Simulation summary

β-Si₃N₄, Si-vacancy pair (SiN–VN), N sites with 3 Si ligands, mean bond length 1.74 Å, and 3 Si ligands, mean bond length 1.74 Å, net spin moment 1 μB when the charge is -1 and 0 μB when it is -2; HISS (remark: one charge is never the lowest (negative U); this method missed its lab check); (-/2-) level relative to the valence band maximum 4.26 eV; (-/2-) level's depth below the conduction band minimum 2.37 eV
amorphous InGaZnO_x (In/Ga/Zn molar ratio 2/1/2), O atom (bonded to 2 Ga and 1 Zn; 3.77 Å from the defect) at an O vacancy (charge 0; the missing O was bonded to 2 In and 2 Zn; nearest metals Zn at 1.6 Å, Zn at 1.7 Å, In at 1.9 Å, In at 2.6 Å and Ga at 3.4 Å); HSE06 on r²SCAN geometries (remark: such values missed their lab check; a learned potential made the glass); ¹⁷O quadrupole coupling constant (C_Q) 4.11 MHz
Al₂O₃(0001) (α phase, clean surface), ordered monolayer of the carboxylic acid C12H24O2 (R-COOH → RCOO* + H*, R = undecyl, H* on a surface anion), molecular coverage 3.41 nm⁻², 2 per periodic cell; rev-vdW-DF2 (remark: this kind of calculation missed its lab check; such tilts were far too large); mean polar angle of the tail axes w.r.t. the surface normal 54 degrees
non-crystalline In-Ga oxide of metal composition In:Ga = 1:1, In atom (bonded to 6 O; 3.16 Å from the defect) at interstitial H (charge +1; as a hydroxyl; nearest metals Ga at 2.4 Å, In at 2.6 Å, Ga at 2.9 Å, In at 3.0 Å and In at 3.2 Å); r²SCAN (remark: such values missed their lab check, which had only other elements; a learned potential made the glass; the sign means little, as η is near 1); nuclear quadrupole interaction constant C_Q(¹¹⁵In) 197 MHz; EFG asymmetry parameter η 0.90